1. orthorhombic TiVO4 in Cmmm, -0.75% biaxial strain in the (100) plane: PET-OMat-S (machine-learned potential) volume 10.4 A^3/atom